Calculated properties

## HfZrO4 (HZO) [Pc, #7], O self-interstitial (O_i), polar orthorhombic phase, Hf and Zr in alternate (001) planes, charge 0, at a 3-fold site of O, C1 symmetry, local vibrational mode: the only one, mainly a stretch of O-O
DFT (r2SCAN) results
remark: the structure may be metastable in r2SCAN
proportion of the vibrational mode's kinetic energy localised on the oxygen of the defect: 0.54
fraction of the mode's kinetic energy on one O atom 1.45 Å from the defect O atom: 0.44

## NH3(ads) on clean Al(111), molecular adsorption, coverage 0.91 nm⁻²
r2SCAN+rVV10 results
remark: this method missed its lab check
adsorption energy (negative if bound): -0.78 eV

## reaction Mo(CH2CHCH2)Cp(CO)2* + O* → MoCp(CO)2* + CH2CH(CH2)O* on Mo(321)
r2SCAN+rVV10//rev-vdW-DF2 results
remark: the same calculation in rev-vdW-DF2 missed its lab check; the barrier may be far too high, as the path may not begin at the reactant's lowest pose; only an estimate, as no saddle converged
energy barrier measured from the isolated adsorbed reactants: 3.30 eV

## C on O's site in a stack of orthorhombic Hf0.5Zr0.5O2 between TiN(111) electrodes with 5.6 more O per nm², 1.4 Å from the electrode's outer plane at interface 1, at a site bonded to 2 Hf + 3 Ti, 6.3×10¹³ per cm²
DFT (r2SCAN) results
remark: one site in one model
Bader charge transfer from defect to electrode, in electrons gained by the electrode: -0.62
closest-neighbor bond length of the C atom, to Ti: 2.08 Å
net Bader charge of the C atom: -2.01 e

## monoclinic hafnia, Fe substitutional on Hf (Fe_Hf), charge -2, spin 2, about C1 symmetry, nucleus: Fe with 6 O at 2.09 to 2.32 Å, part of the defect and with the most spin
r2SCAN on HSE06 geometries results
remark: transition-metal guests' couplings missed their lab check; the orbital term is left out, and may be large
isotropic ⁵⁷Fe hyperfine coupling constant A_iso: -18.7 MHz
axial component T of the ⁵⁷Fe hyperfine tensor (A∥ = a_iso + 2T): 5.34 MHz

## pair of neutral Se and Nb atoms in vacuum, lowest electronic state found, head-on collision, vs. center-of-mass energy
scalar-relativistic LDA results
remark: not checked against measurements
minimum internuclear distance at a collision energy of 1 eV: 1.715 Å
minimum internuclear distance at a collision energy of 3 eV: 1.669 Å
minimum internuclear distance at a collision energy of 10 eV: 1.555 Å
minimum internuclear distance at a collision energy of 30 eV: 1.375 Å
minimum internuclear distance at a collision energy of 100 eV: 1.115 Å
minimum internuclear distance at a collision energy of 300 eV: 0.863 Å

## the gas-phase ion-pair formation e⁻ + TaO(OH)3 → TaO(OH)2⁺ + OH⁻ + e⁻
CCSD(T)//ωB97X-D3(BJ) results
remark: not checked against measurements
0 K thermochemical limit for the reaction: 11.48 eV

## gaseous Ti(C5Me5)(OMe)⁻, doublet, anion of: methoxo(pentamethylcyclopentadienyl)titanium
ωB97X-D3(BJ) results
remark: a ground state's spin is unsure; more diffuse functions might bind the anion more
q_Hirshfeld(Ti): 0.03 e
Hirshfeld charge on the pentamethylcyclopentadienyl ligand: -0.61 e
total Hirshfeld charge of the OCH₃ ligand: -0.42 e
Hirshfeld Nα − Nβ for the Ti atom: 1.11
Hirshfeld spin population on the pentamethylcyclopentadienyl ligand: -0.05
Hirshfeld spin pop. on OMe: -0.07

## low quartz (silicon dioxide), C-Mg pair (C_O–Mg_Si), charge 0, spin 1, about C1 symmetry, nucleus: O with 2 Si at 1.61 to 1.62 Å, 2.84 Å from the atom with the most spin
r2SCAN on HSE06 geometries results
remark: the ground state is unsure
¹⁷O nuclear quadrupole coupling e²Qq/h: -4.76 MHz
local spin population from Voronoi analysis: 0.042 electrons

## reaction HCl* + O* → OH* + Cl* on Si-terminated C54-TiSi2(111)
r2SCAN+rVV10//rev-vdW-DF2 results
remark: the same calculation in rev-vdW-DF2 missed its lab check; a lower minimum lies just before the saddle; the top lies below the separated reactants or products
energy barrier measured from the isolated adsorbed reactants: -0.03 eV

## InGaZnO4 (IGZO) [P2/m, #10], Mg-H pair (Mg_Zn–H_i), Ga and Zn ordered in rows, charge +1, atom: Mg with 5 O at 1.94 to 2.16 Å, part of the defect
DFT (r2SCAN) results
ground-state Bader charge of Mg: 1.67 e

## gas-phase dissociative ionization e⁻ + MnMe → Mn + CH3⁺ + 2 e⁻
PBE0-D3(BJ)//ωB97X-D3(BJ) results
remark: not checked against measurements; a ground state's spin is unsure
0 K thermochemical limit for the reaction: 11.53 eV

## amorphous Si3N4 with 4.3 NH2 and 4.3 NH per nm², reaction RuO4 → RuO4* (in which the surface's Si-N bond parts) at a full inhibitor layer of trichloro(propyl)silane (bound by Si(nPr)Cl3 + H* → SiC3H7Cl2* + HCl; 2.6 per nm²), less one molecule per cell,, 1.16 nm² cell, gas at 10 Pa
transition-state theory on r2SCAN+rVV10 results
remark: not checked against measurements; a structure isn't fully relaxed; from a constrained structure, not a true saddle; its edge-sharing tetrahedra may be unusually reactive; its electronic state is in doubt; one patch of a glass that a learned potential made; the final products' energy is unknown; the slab has a lower form; with estimated vibrations
log10 of the net turnover frequency in s⁻¹ at 150 °C, neglecting competing reactions: -35.5
log10 of the net turnover frequency in s⁻¹ at 250 °C, neglecting competing reactions: -28.6
log10 of the net turnover frequency in s⁻¹ at 350 °C, neglecting competing reactions: -23.8

## solid Sn(iPr-amd)2, Pbca molecular crystal, 8 f.u. per primitive cell
PBE0-D4//rev-vdW-DF2 results
remark: the same calculation in rev-vdW-DF2 missed its lab check on differences between like compounds; melting and decomposition are ignored; this method overstates metal-organics' vapor pressures, on average over tenfold
log10 vapour pressure (Pa) at 25 °C: -0.9
log10 vapour pressure (Pa) at 100 °C: 2.8
log10 vapour pressure (Pa) at 150 °C: 4.5
log10 vapour pressure (Pa) at 200 °C: 5.8
sublimation temperature at 1 Torr vapor pressure: 357 K

## InP (indium(III) phosphide), Mo substitutional on In (Mo_In)
r2SCAN+rVV10 with HSE06 band edges results
E_ZPL (hole capture, initial charge 0): 1.06 eV
lattice relaxation energy for hole capture by the 0 charge state: 0.10 eV
emission linewidth at 300 K for hole capture by the 0 charge state: 0.17 eV

## Cu(111) (clean surface), tricarbonyl(2,3-dimethylbutadiene)ruthenium adsorbed on a full inhibitor layer of acetic acid (bound by AcOH → C2H3O2* + ½ H2; 6.7 per nm²), lateral cell area 1.48 nm², under 10 Pa of gas
transition-state theory on rev-vdW-DF2//r2SCAN+rVV10 results
remark: not checked against measurements; with estimated vibrations
lg θeq for molecular adsorption at 250 °C, with no reactions considered: -11.8

## the gas-phase dissociative electron attachment e⁻ + SiHFI2 → SiHFI + I⁻
CCSD(T)//ωB97X-D3(BJ) results
remark: not checked against measurements
0 K thermochemical limit for the reaction: 0.18 eV

## reaction SiN(CH3)2* → N(CH3)2* + Si* on Si-terminated tetragonal WSi2(112)
harmonic transition-state theory on r2SCAN+rVV10//rev-vdW-DF2 results
remark: the same calculation in rev-vdW-DF2 missed its lab check on barriers; no saddle, as the path falls straight to the products
log10 of the reverse rate coefficient in s⁻¹ per surface site at 300 °C, for unit coverages of the reacting species: 7.6

## indium zinc oxide (amorphous, 1 In per 5 Zn), O atom (bonded to 2 In and 2 Zn at 1.93 to 2.20 Å), sample 2, generated by quenching, no defect introduced
LAK on r2SCAN geometries results
remark: such values missed their lab check; a learned potential made the glass; the sign means little, as η is near 1
C_Q(¹⁷O): -2.57 MHz

## elementary step Al(CH3)3Cl* + Ti(CH3)Cl2* → Ti(CH3)2Cl2* + Al(CH3)2Cl* on the Al-terminated (110) surface of γ-TiAl
rev-vdW-DF2 results
remark: this method missed its lab check; the saddle is only one stage's, and another may be higher; DFT didn't follow the whole path
energy barrier measured from the isolated adsorbed reactants: 0.22 eV

## the reaction Al(Me-amd)* → Al* + Me-amd* on Al-terminated θ-CuAl2(001) precovered with 8.2 N per nm², 1.46 nm² cell, Me-amd: N,N'-dimethylacetamidinate
r2SCAN+rVV10//rev-vdW-DF2 results
remark: the same calculation in rev-vdW-DF2 missed its lab check on clean surfaces' barriers; the surface itself rearranges; the saddle has no imaginary mode on a rigid slab; the search may have missed a lower arrangement of the layer; may include a further rebuilding of the surface; the barrier may be too low, as DFT didn't follow the whole path; DFT didn't follow the whole path
transition-state energy relative to the adsorbed reactant: 1.16 eV

## gas-phase ion-pair formation e⁻ + 4-FC6H4NH2 → C6H4F⁺ (SMILES Fc1cc[c]cc1) + NH2⁻ + e⁻, parent molecule: 4-fluoroaniline
ωB97M-V//ωB97X-D3(BJ) results
remark: not checked against measurements
0 K thermochemical limit for the reaction: 12.22 eV

## amorphous TiO2 with 4.1 OH/nm², reaction O-H* + MoCl5 → O-MoCl4* + HCl at a full inhibitor layer of butylphosphonic acid (bound by BuPO3H2 + OH* → PC4H10O3* + H2O; 3.4 per nm²), A = 1.46 nm² per cell
HSE06-D3(BJ)//r2SCAN+rVV10 results
remark: not checked against measurements; from a constrained structure, not a true saddle; one patch of a glass that a learned potential made
transition-state energy relative to the separated reactants: 1.78 eV
ETS − EIS, with the adsorbed state as initial state (IS): 2.69 eV
shift of the transition-state energy by the inhibitor, inhibited less uninhibited surface, each at its best site: 2.90 eV

## alpha-aluminum oxide, K substitutional on Al (K_Al), q = -2, K relaxed off-site, no electron–phonon scattering, defect density 1e20 cm⁻³
HSE06 (partly with r2SCAN force constants) + T-matrix and Boltzmann transport results
remark: the same calculation in r2SCAN missed its lab check on dopants that give free carriers; the defect's scattering is probably a little low
⟨τph-def⁻¹⟩ at 2 THz (IFC perturbation only): 1.1 ns⁻¹
⟨τph-def⁻¹⟩ at 3 THz (IFC perturbation only): 5.7 ns⁻¹
⟨τph-def⁻¹⟩ at 4 THz (IFC perturbation only): 23 ns⁻¹
⟨τph-def⁻¹⟩ at 6 THz (IFC perturbation only): 170 ns⁻¹
⟨τph-def⁻¹⟩ at 8 THz (IFC perturbation only): 180 ns⁻¹
⟨τph-def⁻¹⟩ at 12 THz (IFC perturbation only): 230 ns⁻¹

## clean Si(001)-2×1 with rebonded SB steps, reaction SiH2Cl2(g) → SiHCl2* + H* (dissociative adsorption) at the two atoms of the upper terrace's last dimer (bare Si and bare Si), 4.73 nm² cell
rev-vdW-DF2//r2SCAN+rVV10 results
remark: not checked against measurements; the steps were kept buckled, though a level form with spins is lower in some methods
adsorption energy before reaction (negative if bound): -0.49 eV
overall reaction energy, from the separated reactants to the product: -2.03 eV

## gaseous TaOCl2⁺, singlet, cation of: dichlorooxotantalum
ωB97X-D3(BJ) results
q_Hirshfeld(Ta): 1.16 e
q_Hirshfeld(O): -0.25 e
Hirshfeld (stockholder) charge of each Cl atom: 0.04 e

## wz-AlN with a cation-site Gd concentration of 16.7%, (0001) film, +1% biaxial strain, one Al40Gd8N48 SQS, single-domain
DFT (LDA) results
remark: the same calculation in r2SCAN+rVV10 missed its lab check
clamped-film piezoelectric coefficient d33,f along the film normal: 7.30 pm/V

## AuSb2 [Pa-3], r2SCAN structure
r2SCAN + SOC + Boltzmann transport with a constant mean free path results
remark: the same calculation in r2SCAN missed its lab check
effective carrier density derived from the magnitude of the averaged Hall coefficient at 295 K: 4.37 ×10²² cm⁻³
Hall mobility at 295 K normalized to a 1 nm mean free path: 0.814 cm² V⁻¹ s⁻¹

## c-boron nitride, O substitutional on N (O_N), charge 0, spin 1/2, about Td symmetry, nucleus: N with 4 B at 1.56 Å, 2.92 Å from the atom with the most spin, mean of 24 alike
DD-PBE0 on HSE06 geometries results
remark: this charge is never the stable one; may not be the lowest state of this charge; not fully relaxed; the cell is far too small for this state
a_iso(¹⁴N): 1.63 MHz
¹⁴N anisotropic hyperfine constant b (A∥ = a + 2b): -0.04 MHz
e²Qq/h (¹⁴N): 0.05 MHz
local spin population from Voronoi analysis: 0.002 electrons

## S solute atom at the Σ3 (111) symmetric tilt grain boundary about [1-10] in fcc Rh, 1 solute atom per 0.75 nm²
DFT (PBEsol) results
remark: the same calculation in r2SCAN missed its lab check
segregation energy at the preferred site with respect to the substitutional position in bulk Rh (negative = exothermic): -0.10 eV

## decomposition of surface-bound CH2NC(CH2)N to surface-bound CH2CN and CH2N on silicon-terminated NiSi2(111)
harmonic transition-state theory on RPBE//rev-vdW-DF2 results
200 °C forward rate constant, log10(k/s⁻¹): 9.4
300 °C forward rate constant, log10(k/s⁻¹): 10.3
400 °C forward rate constant, log10(k/s⁻¹): 10.9
log10 of the reverse rate coefficient in s⁻¹ per surface site at 300 °C, for unit coverages of the reacting species: 7.5

## gaseous WH2F⁻, quintet, anion of: fluorodihydridotungsten
B2GP-PLYP-D3(BJ)//ωB97X-D3(BJ) results
triplet energy relative to the quintet (without ZPE): 0.25 eV